Simulation summary

[r²SCAN on HSE06 geometries] beta-silicon nitride, substitutional Mn impurity at the Si site, charge -1, spin 2, about Cs symmetry, nucleus: N with 2 Si at 1.69 Å and 1 Mn at 1.89 Å, 1.89 Å from the atom with the most spin: quadrupolar coupling constant CQ for nitrogen-14 = -1.69 MHz, spin-up minus spin-down electron count in the atom's Voronoi cell = 0.068 electrons
[r²SCAN ΔSCF on r²SCAN+rVV10 geometries] bare Rh(111), C atom (bonded to 3 H and C; one of 2 alike) of intact adsorbed acetone, coverage 1.01 per nm²: C 1s binding energy (referenced to the Fermi level, calibrated to one measured line) = 283.92 eV